Calculated properties

crystal  space group  method  remark  result
In3ScAl2N6  P31m  r²SCAN  -  hole effective mass mh* harmonically averaged over directions 0.617 m_e; shear modulus (VRH average) 69.26 GPa; E_Hill 181.8 GPa; C11 257.5 GPa; C12 124.4 GPa
Cs3MgBr5  I4/mcm  DFT-LDA  doubtful  hole effective mass mh* harmonically averaged over directions 1.971 m_e